Compound	Symmetry	Theory	Plasma frequency [eV]	Rms Fermi velocity [×10⁵ m/s]	Resistivity times mean free path [×10⁻¹⁶ Ω m²]	Lowest plasma frequency [eV]	Highest plasma frequency [eV]	Resistivity times mean free path along best axis [×10⁻¹⁶ Ω m²]
La3Rh4Ga4	C2/m	r²SCAN	3.50	3.77	15.7	2.44	3.98	12.4
ScCo4Ge2	P42/mnm	r²SCAN	3.31	2.89	17.0	2.88	4.02	12.4
LaInBi3	P2_1/m	r2SCAN+rVV10	2.93	5.84	36.0	1.91	3.97	21.0
Nb4Mn5Al	P4/mmm	r²SCAN	3.43	4.08	19.2	1.85	4.00	14.4
Y3RuI3	P2_1/m	r2SCAN+rVV10	0.85	1.82	140	0.38	1.33	62.3
CaY3Ir	P2_1/m	r²SCAN	1.89	2.23	34.2	1.52	2.17	26.6
Rh2Ta9S6	P-62m	r²SCAN	1.94	2.61	39.1	1.09	2.98	18.6
TiAu8Zn2	C2/m	r²SCAN	2.82	3.51	25.4	2.65	3.02	22.4